According to r2SCAN+rVV10, a neutral Bi atom on Si's site in hydrogen-passivated silicon (001) 2×1 surface at +3.0% strain parallel to the surface (cell cross-section 2.51 nm² parallel to the surface) (remark: this method missed its lab check) has an E(top layer) − E(layer 9) of 0.30 eV, an energy of the atom in the second layer relative to the ninth layer of -0.24 eV, a layer-9-to-layer-3 segregation energy, inter-row position, negative values favour segregation of -0.27 eV, an E_seg, 9th → 3rd layer, under a dimer row (negative if favorable) of 0.12 eV, an E_seg(9→4), inter-row site, negative = favourable of -0.16 eV and a ΔE_seg (L9 → L4, sub-dimer-row site), <0 favourable of 0.20 eV.